Computed values

## α-AlF3 (space group R-3c), F vacancy
r²SCAN with HSE06 band edges results
free-to-bound emission linewidth at 300 K (hole capture in charge state 0): 1.06 eV

## tetragonal SrCuSF (space group P4/nmm), vanadium-on-Cu substitution
r²SCAN with HSE06 band edges results
remark: further charges may be stable
free-to-bound emission linewidth at 300 K (hole capture in charge state 0): 0.37 eV

## monoclinic V2O3(SeO3)2 (space group P21/c), N-on-O substitution (N(O)), site 4e at 0.06 0.54 0.84
r²SCAN+rVV10 with HSE06 band edges results
remark: further charges may be stable
free-to-bound emission linewidth at 300 K (hole capture in charge state -1): 0.60 eV

## orthorhombic Ba2CaF6 (space group Immm), O-on-F substitution (O(F)), site 8l at 0 0.23 0.15
r²SCAN with HSE06 band edges results
PL FWHM (300 K, electron capture, initial charge 0): 0.71 eV

## Na4MgTeO6 (space group C2), Li on Mg's site
r²SCAN with HSE06 band edges results
remark: further charges may be stable
PL FWHM (300 K, electron capture, initial charge 0): 0.73 eV

## Ag2Ti4O9 (space group C2/m), Ag on Ti's site, site 4i at 0.3 0 0.61
r²SCAN with HSE06 band edges results
remark: further charges may be stable
PL FWHM (300 K, electron capture, initial charge -2): 0.53 eV

## rhombohedral ZnInGaO4 (space group R3m), Na-on-Zn substitution (Na(Zn))
DD-RSH-CAM results
remark: further charges may be stable
PL FWHM (300 K, electron capture, initial charge 0): 0.69 eV

## triclinic Y4Zr3O12 (space group P-1), F-on-O substitution (F(O)), site 2i at 0.31 0.07 0.94
r²SCAN with HSE06 band edges results
free-to-bound emission linewidth at 300 K (hole capture in charge state 0): 0.65 eV

## Sm(SeO3)Cl (space group Pnma), magnesium substitutional on samarium
r²SCAN with HSE06 band edges results
remark: further charges may be stable
PL FWHM (300 K, electron capture, initial charge 0): 0.70 eV

## h-BN (space group P63/mmc), Si on B's site
r²SCAN+rVV10 with HSE06 band edges results
remark: The perfect crystal gains by a distortion that a defect or a carrier set off in another calculation, so it is probably unstable at 0 K, and these numbers are for the undistorted form
free-to-bound emission linewidth at 300 K (hole capture in charge state 0): 0.66 eV

## tetragonal Sr2TeF2 (space group I4/mmm), F self-interstitial (F(i))
r²SCAN with HSE06 band edges results
PL FWHM (300 K, electron capture, initial charge 0): 0.56 eV

## y-Y2Si2O7, N-on-O substitution (N(O)), site 2e at 0.99 0.25 0.34
r²SCAN with HSE06 band edges results
PL FWHM (300 K, electron capture, initial charge 0): 0.79 eV

## cubic Ba2ZnMoO6 (space group Fm-3m), K-on-Ba substitution (K(Ba))
r²SCAN with HSE06 band edges results
PL FWHM (300 K, electron capture, initial charge 0): 0.65 eV

## Ga2Al2As2O9 (space group Pbam), Si on Ga's site
r²SCAN with HSE06 band edges results
free-to-bound emission linewidth at 300 K (hole capture in charge state 0): 0.78 eV

## triclinic SbPS4 (space group P-1), Te-on-Sb substitution (Te(Sb)), site 2i at 0.14 0.98 0.34
r²SCAN+rVV10 with HSE06 band edges results
PL FWHM (300 K, electron capture, initial charge 0): 0.47 eV

## BaTi4O9 (space group Pmmn), Nb on Ti's site, site 4e at 0.25 0.54 0.69
HSE06 results
free-to-bound emission linewidth at 300 K (hole capture in charge state 0): 0.69 eV